First-principles data

With PBE, we obtain for rhombohedral ordered Ga0.8Al0.2As in R3m, No. 160 a lattice constant a of 4.063 Å and a lattice constant c of 49.73 Å.

With vdW-DF2, we obtain for the neutral Mo_Se defect in a sheet of MoSe2 (molybdenum diselenide) (under -1% of biaxial strain in its plane, 36-atom cell) a net spin moment of the cell of 2 μB and a largest spin moment on one atom of 1.605 μB.